Calculated properties

Sc2Co2Si (Immm), (100) surface, 7.5 Å film / LDA (remark: doubtful: it includes the strain energy of another functional's geometry) / γ_surf 2.13 J/m2
Cu₇Cr (Fm-3m), neutral Cu_{Cr}, 32-atom cell, Cu-rich / r2SCAN+rVV10 / E_form 0.00 eV
Cu₅Sc₄Mg (P4/mmm), neutral V_{Sc} (site 1 of 2), 40-atom cell, from the pure elements / SCAN+rVV10 (remark: doubtful: it includes the strain energy of another functional's geometry) / E_form 2.84 eV
PdLaGeP(100) (P4/nmm), 12.5 Å film / r2SCAN / γ_surf 1.21 J/m2
thortveitite-type In₂Si₂O₇, Se_{In}, 1 in 6 / r2SCAN / unit-cell edge length a 6.737 Å / b lattice parameter 8.649 Å / lattice parameter c 4.656 Å / average of the 6 shortest interatomic distances from the doping site 2.289 Å / change in average atomic volume 0.014 %
Y2IrNi (Fm-3m), (110) surface, 4.8 Å film / HSE06 / work function Φ 2.87 eV
MgAgCl3 (P21/m), (110) surface, 13.1 Å film / HISS / theoretical electronic band gap 4.78 eV
HgFr₂F₂Cl₂(100) (I4/mmm), 9.9 Å film / HISS / theoretical min. direct gap 4.978 eV
Au₃Pd₄Sc(100) (I4/mmm), 10.2 Å film / r2SCAN / γ_surf 1.45 J/m2
Zr₈C₄O (P-4m2), Si_{C} (site 3 of 3), 1 in 8 / r2SCAN / density of states within about 0.4 eV of the Fermi energy 0.505 states/eV per atom
Al₄In₂AsSb₅ (P1), Sn_{In} (next to 1 As and 3 Sb), 1 in 4 / PBEsol / substitutional energy 0.68 eV
YSc2Pt9 (P4/mmm), neutral Sc vacancy, 24-atom cell / PBEsol / density of states within about 0.4 eV of the Fermi energy 0.759 states/eV per atom